We ran PET-OMat-S (machine-learned potential) on Ca4Au2Ge [R-3m] (remark: without LO-TO splitting) and found that its highest zone-center phonon is 198 cm-1.
We ran DFT-LDA on Si on the Ge site in Ba4GeP [Fddd] (substitution level 1/4) and found that its density of states within about 0.4 eV of the Fermi level is 1.017 states/eV per atom.
When Sr5O4 [I4/m] is calculated with HISS+SOC (remark: doubtful), the electron effective mass is 0.68 m_e.
When a neutral N-site vacancy in Ga5N2As3 [C2] (relative to the pure elements, supercell of 30 atoms) is calculated with GGA-PBEsol, the formation energy is 1.97 eV.
When PdZnF6 [R-3] is calculated with TASK, the calculated band gap is 2.15 eV.
When Ti on the Hf site in Hf2CrB6 [P-31m] (substitution level 1/6) is calculated with r2SCAN meta-GGA, the lattice constant a is 5.322 Å, the lattice constant c is 3.363 Å, the mean distance from the doped site to its 12 nearest neighbours is 2.428 Å and the change in volume per atom is -1.746 %.
When Y3ZnAl2 [P-3m1] is calculated with MACE-MPA-0 (machine-learned potential), the shear modulus (Hill average) is 37.16 GPa, the Young's modulus (Hill average) is 92.80 GPa, the elastic constant C11 is 122.5 GPa, the elastic constant C12 is 37.28 GPa, the elastic constant C13 is 25.42 GPa and the elastic constant C33 is 132.5 GPa.
When Te on the Pb site in pyrite-type lead dioxide (substitution level 1/8) is calculated with r2SCAN meta-GGA, the calculated gap between filled and empty levels is 0.000 eV.
When the (001) face of V8AlGe2 [C2/m] (film 5.6 angstroms in thickness) is calculated with HSE06 hybrid DFT, the calculated band gap is 0.00 eV.
We ran HISS on a sheet of antimony telluride [P-3m1] (2L) and found that its calculated band gap is 0.94 eV. As measured, bulk Sb2Te3 (phase not stated) has a band gap of 0.3 eV (thermal gap, slowly crystallized samples; zero gap also reported).
When the (100) face of chromium diphosphide [C2/m] (film 10.6 angstroms in thickness) is calculated with GGA-PBEsol, the calculated band gap is 0.00 eV.
We ran optPBE-vdW on Li substituting for As (4-fold site) in Cd2GeAs4 [Pnma] (1 in 16) (remark: doubtful: it includes the strain energy of another functional's geometry) and found that its substitution energy is 0.34 eV.
When the (110) surface of HgPb2Br4 [C2/m] (12.7 Å film) is calculated with r2SCAN meta-GGA, the mean distance to the nearest neighbour is 2.949 Å, the distance between the film's outermost nuclei is 11.67 Å and the shortest distance between two atoms is 2.826 Å.
When the (11-20) face of potassium hexafluorophosphate [R-3] (film 7.3 angstroms in thickness) is calculated with vdW-DF-cx, the ionization potential is 8.97 eV.
When S on the O site in La4Cu2O [I4/mmm] (substitution level 1/5) is calculated with HSE06 hybrid DFT, the density of states within about 0.4 eV of the Fermi level is 0.704 states/eV per atom.
When a sheet of cobalt(III) chloride [P-31m] (2L) is calculated with HSE06 hybrid DFT, the calculated smallest direct gap is 3.474 eV.
We ran r2SCAN+D4 on the (110) face of CuBi3O6 [P2/m] (film 9.5 angstroms in thickness) and found that its electron affinity is 4.98 eV.
When the (100) surface of Nb2NiGe2 [C2/m] (8.6 Å film) is calculated with r2SCAN meta-GGA, the mean distance to the nearest neighbour is 2.480 Å, the distance between the film's outermost nuclei is 7.975 Å and the shortest distance between two atoms is 2.296 Å.
When Nb2Mo2C3 [C2/m] is calculated with MS-B86bl, the density of states within about 0.4 eV of the Fermi level is 0.409 states/eV per atom.
When a neutral Ti-on-Ge antisite (4-fold site) in La2TiIr4Ge3 [P-4m2] (30 atoms/cell) is calculated with GGA-PBEsol (remark: doubtful: the average over energy may be far from the value at the Fermi level itself, and can even change the other way), the density of states within about 0.4 eV of the Fermi level is 0.656 states/eV per atom.
When F on the O site in Cs2IrOCl5 [Cmcm] (substitution level 1/4) is calculated with GW (G0W0@r2SCAN), the calculated gap between filled and empty levels is 2.286 eV.
When MgCdZnO3 [P2/m] is calculated with r2SCAN meta-GGA, the formation energy is -1.82 eV/atom.
When a neutral O interstitial in Sr3Ta4O12 [Im-3] (38-atom cell) is calculated with DFT-LDA, the density of states within about 0.4 eV of the Fermi level is 0.118 states/eV per atom.
We ran HSE06 hybrid DFT on the (11-20) face of Cs2NaMnH6 [P-3m1] (film 6.2 angstroms in thickness) and found that its magnetic moment is 0.20 μB/atom.